Simulation summary

Within r2SCAN meta-GGA, Gd1 O1 Se2 V1 (space group C2/m) is found to have a field gradient Vzz (Gd) of 17.9 ×10²¹ V/m², a field gradient's asymmetry (Gd) of 0.35, a quadrupole coupling size (Gd) of 549 MHz, a highest NQR line (Gd) of 280 MHz, a field gradient Vzz (O) of -2.18 ×10²¹ V/m² and a field gradient's asymmetry (O) of 0.56.